Calculated properties

With HISS, we obtain for Hf<sub>3</sub>NbO<sub>8</sub> (Cmmm, orthorhombic) (+4.5% uniaxial strain along [010]) a near-Fermi-level density of states (DOS, window half-width ≈ 0.4 eV) of 0.164 states/eV per atom.
Calculations on FeCo<sub>4</sub>Sn<sub>5</sub> (P4/mmm, tetragonal) with PBEsol+DMFT yield a largest persistent d-electron local moment in the paramagnet of 0.936 Bohr magnetons, a largest equal-time local magnetic moment of any d shell of 1.884 Bohr magnetons and an effective mass enhancement of 1.839.